Calculated properties

With rev-vdW-DF2, we obtain for TaRb$_{3}$S$_{6}$ (P2$_{1}$, monoclinic) a calculated band gap E$_{g}$ of 0.0 eV.
Calculations on the (101) facet of BiAu$_{2}$Ba$_{4}$Sb (P4/mmm, tetragonal) with r2SCAN+rVV10 yield a surface energy σ of 0.6 J/m2.